Simulation summary

r2SCAN+rVV10 predicts that the point defect Pt_Mo in 2H-molybdenum(IV) telluride (P63/mmc) has a distance from the Pt atom to its nearest neighbour, Te (charge +2) of 2.67 Å, a displacement of the Pt atom from the lattice site (charge +2) of 0.29 Å, a distance from the Pt atom to its nearest neighbour, Te (charge +1) of 2.67 Å and a displacement of the Pt atom from the lattice site (charge +1) of 0.31 Å.